First-principles data

With r²SCAN, we obtain for MgAg2GeTe4 (space group I-4) a density ρ of 5.35 g/cc, a signed distance to the hull of all other phases (positive above) of 4 meV/atom and a cohesive energy of 2.88 eV atom⁻¹.